Computed values

Formula	Symmetry	System	observed	Method	Remark	Result
Nb3Ta4	#139	-	-	DFT-PBEsol	-	electronic density of states near the Fermi level (within about 0.2 eV) 1.445 states/eV per atom
Al3Cu3Pt2	#189	constrained to the Ni2Cu3Al3 lattice	-	HSE12s	-	electronic density of states near the Fermi level (within about 0.2 eV) 0.198 states/eV per atom
Mn4TiZr	#216	-	-	DFT-PBEsol	-	electronic density of states near the Fermi level (within about 0.2 eV) 1.141 states/eV per atom; spin polarization P close to the Fermi level 27.23 %; VRH shear modulus G 55.12 GPa; E_VRH 152.1 GPa; C11 275.3 GPa; C12 178.1 GPa
IrNi2Sr2	#71	-	-	AM05	-	electronic density of states near the Fermi level (within about 0.2 eV) 0.676 states/eV per atom
MgZr2Zn	P4mm	-	-	DFT-HSE06	-	electronic density of states near the Fermi level (within about 0.2 eV) 0.592 states/eV per atom; average electron speed at the Fermi level 4.262 10⁵ m/s
C2Eu	#139	under biaxial strain of +1% in the (001) plane	-	DFT-PBEsol	doubtful: the average over energy may be far from the value at the Fermi level itself, and can even change the other way	electronic density of states near the Fermi level (within about 0.2 eV) 2.306 states/eV per atom; average electron speed at the Fermi level 0.657 10⁵ m/s; spin polarization P close to the Fermi level 94.63 %
InMnP	P4/nmm	-	-	DFT-r2SCAN	-	electronic density of states near the Fermi level (within about 0.2 eV) 0.885 states/eV per atom
A15 Nb3Rh	-	under biaxial strain of +0.75% in the (001) plane	-	DFT-HSE06	-	electronic density of states near the Fermi level (within about 0.2 eV) 0.391 states/eV per atom; energy difference ΔE with respect to the unstrained lattice 2.836 meV/atom; average of the two in-plane principal stresses (tension taken as positive) 3.522 GPa
tetragonal IrV	-	sheared by +1.8% between the [110] and [001] axes	-	TPSS	-	electronic density of states near the Fermi level (within about 0.2 eV) 1.083 states/eV per atom; average electron speed at the Fermi level 4.453 10⁵ m/s; energy difference ΔE with respect to the unstrained lattice 2.338 meV/atom; τ_shear 3.006 GPa
BCu4P	#123	-	-	DFT-PBEsol	-	electronic density of states near the Fermi level (within about 0.2 eV) 0.404 states/eV per atom; VRH shear modulus G 63.53 GPa; E_VRH 168.2 GPa; C11 232.9 GPa; C12 118.9 GPa; C13 125.5 GPa
SSeSn2Te2	#156	-	-	rMS-RPBEl	-	electronic density of states near the Fermi level (within about 0.2 eV) 0.379 states/eV per atom
Al3In2PdY3	#189	-	-	DFT-HSE06	-	electronic density of states near the Fermi level (within about 0.2 eV) 0.243 states/eV per atom
D03 Fe3Si	-	uniaxial strain ε = -0.8% along [001]	unstrained Fe3Si (DO3, Fm-3m): ordered moment 2.23 μB (for Fe, D site, 8 nearest Fe neighbours, neutron diffraction)	DFT-HSE06	-	electronic density of states near the Fermi level (within about 0.2 eV) 0.332 states/eV per atom; spin polarization P close to the Fermi level -30.54 %; maximum atom-resolved spin moment 2.967 μB
BaHgSn	P-6m2	-	-	AM05	-	electronic density of states near the Fermi level (within about 0.2 eV) 0.436 states/eV per atom; average electron speed at the Fermi level 2.907 10⁵ m/s
Fe3GaNi4	#123	-	-	HISS	doubtful: it relaxed to a cell whose proportions differ from the given one's by over 8%	electronic density of states near the Fermi level (within about 0.2 eV) 0.190 states/eV per atom; spin polarization P close to the Fermi level 12.58 %; maximum atom-resolved spin moment 3.560 μB
Hf2N3Y	#164	uniaxial strain ε = -2% along [0001]	-	mBEEF	-	electronic density of states near the Fermi level (within about 0.2 eV) 0.239 states/eV per atom; energy difference ΔE with respect to the unstrained lattice 6.019 meV/atom; uniaxial stress σ (positive in tension) -7.740 GPa
CuLa2Si	#38	-	-	DFT-r2SCAN	-	electronic density of states near the Fermi level (within about 0.2 eV) 0.928 states/eV per atom; average electron speed at the Fermi level 2.496 10⁵ m/s; ħω_p (directional average) 2.944 eV; direction-averaged ρλ 16.81 10⁻¹⁶ Ω m²
C4Ta2VW	#25	-	-	DFT-HSE06	-	electronic density of states near the Fermi level (within about 0.2 eV) 0.550 states/eV per atom
BaSrIn	F-43m	-	-	rSCAN	-	electronic density of states near the Fermi level (within about 0.2 eV) 1.380 states/eV per atom; average electron speed at the Fermi level 2.062 10⁵ m/s
Hf3PTa	#221	-	-	DFT-PBEsol	-	electronic density of states near the Fermi level (within about 0.2 eV) 0.698 states/eV per atom; VRH shear modulus G 69.16 GPa; E_VRH 177.6 GPa; C11 307.5 GPa; C12 52.08 GPa; C44 44.70 GPa
Ni2Pt3	#12	-	-	DFT (LDA)	-	electronic density of states near the Fermi level (within about 0.2 eV) 1.802 states/eV per atom; spin polarization P close to the Fermi level -26.15 %; maximum atom-resolved spin moment 0.558 μB
Cd3Sn	#221	-	-	DFT-PBEsol	doubtful	electronic density of states near the Fermi level (within about 0.2 eV) 0.445 states/eV per atom; average electron speed at the Fermi level 11.83 10⁵ m/s
Ti2Ru3Ni	R-3m	-	-	LAK	-	electronic density of states near the Fermi level (within about 0.2 eV) 1.127 states/eV per atom
CNb2Si	#31	-	-	MS1	-	electronic density of states near the Fermi level (within about 0.2 eV) 0.351 states/eV per atom